AgCN2H3 bilayer by r²SCAN+rVV10 → work of separation 0.365 J/m², in-plane interlayer spring constant per unit area (k∥) 16.6 GPa/nm, gap between the layers' outermost nuclei 1.790 angstrom
V3Sb(110) (Pm-3n) on Ga2AsP(100) (P-4m2) [zincblende (110)] by r²SCAN+rVV10 → closest atomic contact across the interface 2.31 angstrom, potential step due to the interface dipole -1.11 eV
Sc2Sn2O7/4H-SiC stack by r²SCAN with hybrid band edges (remark: a learned potential made the glass; this method failed a lab check: barrier for electrons) → ΔEc (barrier for electrons) -1.061 eV
SrGe/ZnO(10-10) stack by r²SCAN with HSE06 band edges (remark: this method failed its lab check) → n-type SBH -0.46 eV, p-type SBH 2.96 eV
RuO2(110) (P42/mnm) on RuAs2(101) (Pnnm) by r²SCAN+rVV10 with HSE06 band edges (remark: this method failed a lab check: a barrier's change between two metals on one substrate) → n-type SBH 0.66 eV, p-type SBH 0.34 eV
BP(110) (F-43m) on ZnTe(110) (F-43m) by r²SCAN+rVV10 → work of separation 0.72 J/m², closest atomic contact across the interface 2.33 angstrom, potential step due to the interface dipole 0.82 eV
Pt in place of Ti at the interface of TiC(111) on 4H-SiC(000-1), 3.05×10¹⁴ per cm² by r2SCAN meta-GGA (remark: a lone dopant may differ; an idealized interface; this method failed its lab check on Si and Ge) → substitutional impurity energy on the Si site in the second atomic layer of 4H-SiC, relative to the main interface site 0.07 eV, total energy with the impurity replacing Ti in the first atomic layer of TiC minus that with it at the main interface site 0.00 eV, ΔE vs. main interface site (Ti site, 3rd atomic layer of TiC) 0.85 eV, energy change on moving the impurity from the main interface site to the Ti site in the bulk of TiC 0.65 eV
Ca3PN(110) (Pm-3m) on LaLuO3(100) (Pnma) by r²SCAN+rVV10 → work of separation 0.98 J/m², closest atomic contact across the interface 2.24 angstrom, potential step due to the interface dipole -0.76 eV
Pnma Sb2S3(100) on R3m BaTiO3(11-20) by r²SCAN+rVV10 → work of separation 0.62 J/m², closest atomic contact across the interface 2.35 angstrom, potential step due to the interface dipole 0.54 eV
WN(10-10) (P-6m2) on PbSe(100) (Fm-3m) by r²SCAN+rVV10 → closest atomic contact across the interface 3.00 angstrom, potential step due to the interface dipole 0.45 eV
Pt3Te4/ZnO(0001) stack by r2SCAN meta-GGA → interfacial energy γ 1.27 J/m²
Al2O3/GaP stack by dielectric-dependent PBE0 (remark: a learned potential made the glass; this method failed its lab check) → calculated insulator band gap 7.250 eV
Hf3Si2/Si(111) stack, with interfacial In by r2SCAN meta-GGA → interfacial energy γ 1.05 J/m²
Sc5Si3(10-10) (P63/mcm) on SrTiO3(100) (Pm-3m) by r²SCAN+rVV10 → closest atomic contact across the interface 2.02 angstrom, potential step due to the interface dipole -0.75 eV
P213 RhSi(100) on Fd-3m MgIn2S4(100) by r²SCAN+rVV10 → closest atomic contact across the interface 2.20 angstrom, potential step due to the interface dipole -0.94 eV
WP2(111) (Cmc21) on AlAs(110) (F-43m) by r²SCAN+rVV10 with HSE06 band edges (remark: this method failed a lab check: a barrier's change between two metals on one substrate) → n-type SBH 1.04 eV, p-type SBH 0.94 eV
BGaO3/1L-MoS2 stack by r2SCAN meta-GGA (remark: a learned potential made the glass; this method failed its lab check) → density ρ of the insulating film 3.214 g/cm^3, ε_inf (insulator) 2.540
LiNbO2(0001) (P63/mmc)/Ta3N5(001) (Cmcm) junction by r²SCAN+rVV10 with HSE06 band edges → VBM of the film relative to the substrate 1.15 eV, CBM of the film relative to the substrate 1.28 eV
Mn2Au(001) (I4/mmm) on MgTa2O6(100) (P42/mnm) by r²SCAN+rVV10 with HSE06 band edges (remark: this method failed a lab check: a barrier's change between two metals on one substrate) → n-type SBH 0.65 eV, p-type SBH 3.79 eV
CsAgO(110) (I4/m) on Ga2AsP(100) (P-4m2) [zincblende (110)] by r²SCAN+rVV10 → work of separation 0.36 J/m², closest atomic contact across the interface 2.77 angstrom, potential step due to the interface dipole -1.94 eV
MoTe2(001) (P21/m) on CaF2(111) (Fm-3m) by r²SCAN+rVV10 with HSE06 band edges (remark: this method failed a lab check: a barrier's change between two metals on one substrate) → n-type SBH 4.37 eV, p-type SBH 5.12 eV
Cm ScAl3N4(010) [wurtzite (11-20)] on I-42d CuBSe2(101) by r²SCAN+rVV10 → work of separation 1.30 J/m², closest atomic contact across the interface 1.89 angstrom, potential step due to the interface dipole -1.06 eV
Bi in place of Si at the interface of NiSi2(111) on Si(111), type B, 1.95×10¹⁴ per cm² by r2SCAN meta-GGA (remark: a nearly equal site gives another shift; an idealized interface; this method failed its lab check) → energy change on moving the impurity from the main interface site to the Si site in the bulk of NiSi2 1.86 eV
V2C on ZnO(10-10) by r2SCAN meta-GGA → interfacial energy γ 1.69 J/m²
Ba0.5Pb0.5Zr0.25Sn0.75O3/LaScO3 interface on a (001) Ba0.5Pb0.5Zr0.25Sn0.75O3 substrate by a dielectric-dependent hybrid with spin–orbit coupling → VBM of the first layer relative to the second layer 0.036 eV, calculated bandgap of the first layer 4.325 eV, calculated bandgap of the second layer 6.072 eV
crystalline Zr3VN4 deposited on ZrO2, with 7 interfacial O atoms per nm² by r2SCAN meta-GGA (remark: a learned potential made the glass) → workfunction of the detached gate metal 5.012 eV
Cu(001)/W-terminated WC(0001) (tungsten carbide type) stack by r²SCAN+rVV10 → work of separation 4.39 J/m², work of adhesion (capped at twice the metal surface energy) 4.04 J/m², contact angle θ 0 °, film–substrate separation 2.14 angstrom
InxGa1−xP (x = 0.9375)/In0.9375Al0.0625As0.5P0.5 interface on a (001) InP substrate by HSE06 with spin–orbit coupling → CBM of the second layer relative to the first layer -0.148 eV, VBM of the first layer relative to the second layer -0.246 eV, calculated bandgap of the first layer 1.365 eV, calculated bandgap of the second layer 0.972 eV
Al(111)/LaOCl(001) (matlockite type) stack by r²SCAN+rVV10 with HSE06 band edges → n-type SBH 1.61 eV
PtZn/AlP(001) stack by r2SCAN meta-GGA → interfacial energy γ 0.58 J/m²
P63/mmc Sr(10-10) on P-31m Ta2N(11-2-1) by r²SCAN+rVV10 → work of separation 1.54 J/m², closest atomic contact across the interface 2.68 angstrom, contact potential difference (CPD) -1.68 eV
YPd3(111) (Pm-3m) on Li3As(0001) (P63/mmc) by r²SCAN+rVV10 (remark: this method failed a lab check: work of separation) → work of separation 1.19 J/m²